Formula, Space group, Functional, Result
Ta3Cu3N, Fd-3m, r²SCAN, absorptive part of the interband relative permittivity at 0.5 eV 72; absorptive part of the interband relative permittivity at 0.75 eV 77; absorptive part of the interband relative permittivity at 1 eV 44; absorptive part of the interband relative permittivity at 1.25 eV 31; absorptive part of the interband relative permittivity at 1.5 eV 20; absorptive part of the interband relative permittivity at 2 eV 18
Nb3PdCu, I4mm, r²SCAN, absorptive part of the interband relative permittivity at 3 eV 22; absorptive part of the interband relative permittivity at 5 eV 12
CaNiSi2, Cmcm, r²SCAN, absorptive part of the interband relative permittivity at 3 eV 11; absorptive part of the interband relative permittivity at 5 eV 7.7
La2YAl2, Immm, r²SCAN, absorptive part of the interband relative permittivity at 0.5 eV 54; absorptive part of the interband relative permittivity at 0.75 eV 44; absorptive part of the interband relative permittivity at 1 eV 38; absorptive part of the interband relative permittivity at 1.25 eV 27; absorptive part of the interband relative permittivity at 1.5 eV 24; absorptive part of the interband relative permittivity at 2 eV 20
V3CAs, Cmcm, r²SCAN, absorptive part of the interband relative permittivity at 3 eV 12; absorptive part of the interband relative permittivity at 5 eV 13
Ag6Au2Ga, C2/m, r²SCAN, absorptive part of the interband relative permittivity at 0.5 eV 104; absorptive part of the interband relative permittivity at 0.75 eV 34; absorptive part of the interband relative permittivity at 1 eV 18; absorptive part of the interband relative permittivity at 1.25 eV 19; absorptive part of the interband relative permittivity at 1.5 eV 13; absorptive part of the interband relative permittivity at 2 eV 7.4
Ba2PdZn3Ga4, P-4m2, r²SCAN, absorptive part of the interband relative permittivity at 3 eV 9.7; absorptive part of the interband relative permittivity at 5 eV 5.7
BaAg2Au3, Cmcm, r²SCAN, absorptive part of the interband relative permittivity at 3 eV 6.7; absorptive part of the interband relative permittivity at 5 eV 5.0
CaMgAl, Pmmn, r²SCAN, absorptive part of the interband relative permittivity at 0.5 eV 32; absorptive part of the interband relative permittivity at 0.75 eV 21; absorptive part of the interband relative permittivity at 1 eV 36; absorptive part of the interband relative permittivity at 1.25 eV 36; absorptive part of the interband relative permittivity at 1.5 eV 33; absorptive part of the interband relative permittivity at 2 eV 14
Mg2Ni3In, P6_3/mmc, r²SCAN, absorptive part of the interband relative permittivity at 3 eV 12; absorptive part of the interband relative permittivity at 5 eV 5.5
Sr3ScHf2As6, C2/m, r2SCAN+rVV10, absorptive part of the interband relative permittivity at 3 eV 5.9; absorptive part of the interband relative permittivity at 5 eV 9.4
CaCoRhB2, I-4m2, r²SCAN, absorptive part of the interband relative permittivity at 0.5 eV 61; absorptive part of the interband relative permittivity at 0.75 eV 35; absorptive part of the interband relative permittivity at 1 eV 28; absorptive part of the interband relative permittivity at 1.25 eV 17; absorptive part of the interband relative permittivity at 1.5 eV 14; absorptive part of the interband relative permittivity at 2 eV 13
Mg2Pd8Sb, C2/m, r²SCAN, absorptive part of the interband relative permittivity at 3 eV 9.8; absorptive part of the interband relative permittivity at 5 eV 5.7
Ta3Al, Pm-3n, r²SCAN, absorptive part of the interband relative permittivity at 0.5 eV 83; absorptive part of the interband relative permittivity at 0.75 eV 44; absorptive part of the interband relative permittivity at 1 eV 19; absorptive part of the interband relative permittivity at 1.25 eV 25; absorptive part of the interband relative permittivity at 1.5 eV 28; absorptive part of the interband relative permittivity at 2 eV 29
YScTe2, R-3m, r2SCAN+rVV10, absorptive part of the interband relative permittivity at 0.5 eV 16; absorptive part of the interband relative permittivity at 0.75 eV 5.9; absorptive part of the interband relative permittivity at 1 eV 4.8; absorptive part of the interband relative permittivity at 1.25 eV 4.2; absorptive part of the interband relative permittivity at 1.5 eV 3.9; absorptive part of the interband relative permittivity at 2 eV 2.5
Hf2Zr3P2Te4, R-3m, r2SCAN+rVV10, absorptive part of the interband relative permittivity at 0.5 eV 35; absorptive part of the interband relative permittivity at 0.75 eV 37; absorptive part of the interband relative permittivity at 1 eV 30; absorptive part of the interband relative permittivity at 1.25 eV 24; absorptive part of the interband relative permittivity at 1.5 eV 24; absorptive part of the interband relative permittivity at 2 eV 14
La2NiBi4, P-4m2, r2SCAN+rVV10, absorptive part of the interband relative permittivity at 3 eV 13; absorptive part of the interband relative permittivity at 5 eV 8.4
Ti2Rh3Pt3, Pmmm, r²SCAN, absorptive part of the interband relative permittivity at 0.5 eV 14; absorptive part of the interband relative permittivity at 0.75 eV 26; absorptive part of the interband relative permittivity at 1 eV 30; absorptive part of the interband relative permittivity at 1.25 eV 34; absorptive part of the interband relative permittivity at 1.5 eV 38; absorptive part of the interband relative permittivity at 2 eV 45
Y4PtAsSe2, P2/m, r²SCAN, absorptive part of the interband relative permittivity at 3 eV 8.2; absorptive part of the interband relative permittivity at 5 eV 8.7
Th6Mn23, Fm-3m, r²SCAN, absorptive part of the interband relative permittivity at 3 eV 12; absorptive part of the interband relative permittivity at 5 eV 8.5
La4Te3S, Cmmm, r2SCAN+rVV10, absorptive part of the interband relative permittivity at 0.5 eV 67; absorptive part of the interband relative permittivity at 0.75 eV 36; absorptive part of the interband relative permittivity at 1 eV 19; absorptive part of the interband relative permittivity at 1.25 eV 9.6; absorptive part of the interband relative permittivity at 1.5 eV 5.5; absorptive part of the interband relative permittivity at 2 eV 3.0
TaAgAl2, P4/mmm, r²SCAN, absorptive part of the interband relative permittivity at 0.5 eV 67; absorptive part of the interband relative permittivity at 0.75 eV 47; absorptive part of the interband relative permittivity at 1 eV 38; absorptive part of the interband relative permittivity at 1.25 eV 32; absorptive part of the interband relative permittivity at 1.5 eV 28; absorptive part of the interband relative permittivity at 2 eV 18
Ta4GeC2P, P-6m2, r²SCAN, absorptive part of the interband relative permittivity at 3 eV 16; absorptive part of the interband relative permittivity at 5 eV 11
Co4PdS8, C2/m, r²SCAN, absorptive part of the interband relative permittivity at 0.5 eV 49; absorptive part of the interband relative permittivity at 0.75 eV 31; absorptive part of the interband relative permittivity at 1 eV 24; absorptive part of the interband relative permittivity at 1.25 eV 18; absorptive part of the interband relative permittivity at 1.5 eV 16; absorptive part of the interband relative permittivity at 2 eV 15
Mg7Ga2Al2, P-1, r²SCAN, absorptive part of the interband relative permittivity at 3 eV 9.0; absorptive part of the interband relative permittivity at 5 eV 1.6
Ba4Bi3O11, Amm2, r²SCAN, absorptive part of the interband relative permittivity at 0.5 eV 0.00; absorptive part of the interband relative permittivity at 0.75 eV 0.00; absorptive part of the interband relative permittivity at 1 eV 0.00; absorptive part of the interband relative permittivity at 1.25 eV 1.6; absorptive part of the interband relative permittivity at 1.5 eV 4.0; absorptive part of the interband relative permittivity at 2 eV 2.4
SrScSi4, Pbam, r²SCAN, absorptive part of the interband relative permittivity at 3 eV 10; absorptive part of the interband relative permittivity at 5 eV 8.7
Hg3Ga2I2, P2/m, r2SCAN+rVV10, absorptive part of the interband relative permittivity at 0.5 eV 24; absorptive part of the interband relative permittivity at 0.75 eV 8.3; absorptive part of the interband relative permittivity at 1 eV 6.5; absorptive part of the interband relative permittivity at 1.25 eV 4.3; absorptive part of the interband relative permittivity at 1.5 eV 3.2; absorptive part of the interband relative permittivity at 2 eV 3.2
LaTi2Ni2, I4/mmm, r²SCAN, absorptive part of the interband relative permittivity at 0.5 eV 58; absorptive part of the interband relative permittivity at 0.75 eV 49; absorptive part of the interband relative permittivity at 1 eV 35; absorptive part of the interband relative permittivity at 1.25 eV 31; absorptive part of the interband relative permittivity at 1.5 eV 23; absorptive part of the interband relative permittivity at 2 eV 20
ScMg2Sb, P4/mmm, r²SCAN, absorptive part of the interband relative permittivity at 3 eV 15; absorptive part of the interband relative permittivity at 5 eV 9.1
Ta2PtSe4S2, C2/m, r2SCAN+rVV10, absorptive part of the interband relative permittivity at 0.5 eV 10; absorptive part of the interband relative permittivity at 0.75 eV 6.3; absorptive part of the interband relative permittivity at 1 eV 4.2; absorptive part of the interband relative permittivity at 1.25 eV 2.9; absorptive part of the interband relative permittivity at 1.5 eV 3.8; absorptive part of the interband relative permittivity at 2 eV 5.6
NiTiSnSe3, P21/m, r2SCAN+rVV10, absorptive part of the interband relative permittivity at 3 eV 12; absorptive part of the interband relative permittivity at 5 eV 8.7